Calculated properties

Formula & Space group & System & Functional & Remark & Result \\
\hline
skutterudite SrRu$_{4}$Sb$_{12}$ & - & substitutional In on the Sb site, substitution level 1/24 & HSE & - & energy of substitution 1.0 eV \\
(100) monoclinic Mg$_{2}$IrZn$_{2}$ surface & C2/c, #15 & film thickness 9.1 Å & HSE & doubtful: it includes the strain energy of another functional's geometry & surface energy per unit area 1.0 J/m² \\
(100) tetragonal LaSnSe surface & I4/mmm, #139 & film thickness 6.3 Å & GGA-PBEsol & - & WF 3.9 eV \\
cubic YRhZn$_{4}$ & F-43m, #216 & - & GGA-PBEsol & - & atomic volume 15 Å^3/atom \\
(100) tetragonal CoPtCu surface & I4mm, #107 & film thickness 4.0 Å & LDA & doubtful: it includes the strain energy of another functional's geometry & surface energy per unit area 2.5 J/m² \\
RuLaBa2O6 & R-3, no. 148 & Lu_Ba center, sublattice concentration 1/6 & WC & not the ground state; doubtful: it includes the strain energy of another functional's geometry & energy of substitution -0.8 eV \\
AgCu2I4 & P-42m & neutral I vacancy, 28-atom cell, from the pure elements & HSE & doubtful: it includes the strain energy of another functional's geometry & formation enthalpy 0.3 eV \\
(110) tetragonal Ag$_{4}$Sn surface & I4/m, #87 & film thickness 13.8 Å & HSE & doubtful: it includes the strain energy of another functional's geometry & surface energy per unit area 0.9 J/m² \\
(100) monoclinic Y$_{2}$Cr$_{2}$CSi$_{2}$ surface & C2/m, #12 & film thickness 12.8 Å & r²SCAN & doubtful & average nearest-neighbor distance 2.245 Å; slab thickness between the outermost nuclei 12.21 Å; minimum interatomic distance 1.895 Å \\
tetragonal Mg$_{2}$Sc$_{2}$Cu & I4/mmm, #139 & neutral Mg-site vacancy, supercell of 25 atoms & r²SCAN & doubtful: the average over energy may be far from the value at the Fermi level itself, and can even change the other way & density of states N(E) averaged over approximately E$_{F}$ ± 0.4 eV 0.763 states/eV per atom \\
(10-10) trigonal TiNi$_{2}$Si$_{6}$ surface & P-3m1, #164 & film thickness 12.8 Å & HSEsol & - & density of states N(E) averaged over approximately E$_{F}$ ± 0.2 eV 0.241 states/eV per atom \\
(10-10) hexagonal Hf$_{3}$PtAl$_{3}$Ge$_{2}$ surface & P-62m, #189 & film thickness 11.7 Å & r²SCAN & - & WF 3.7 eV \\
monoclinic ordered ZnS$_{0.375}$Te$_{0.625}$ & Pm, #6 & neutral Zn-site vacancy (site 8 of 8), supercell of 32 atoms & r²SCAN & doubtful: the moment doesn't fit the electron count, so bands are partly filled on this k-mesh & total spin magnetic moment of the cell 0.563 Bohr magnetons; highest spin moment of any atom 0.163 Bohr magnetons \\
orthorhombic Ga$_{3}$BNP$_{3}$ & Amm2, #38 & neutral N-site vacancy, supercell of 48 atoms & AM05 & - & computed largest spacing between adjacent energy levels near the Fermi level 0.290 eV; computed HOMO-LUMO gap 0.000 eV \\
(10-10) trigonal Co$_{3}$AuSn$_{2}$ surface & P-3m1, #164 & film thickness 11.2 Å & HSE & - & density of states N(E) averaged over approximately E$_{F}$ ± 0.2 eV 0.264 states/eV per atom; spin polarization P close to the Fermi level 1.43 %; highest spin moment of any atom 2.034 Bohr magnetons \\
orthorhombic Y$_{6}$Rh$_{5}$Ga & Immm, #71 & - & r²SCAN+rVV10 & - & ΔH$_{f}$ -0.8 eV per atom \\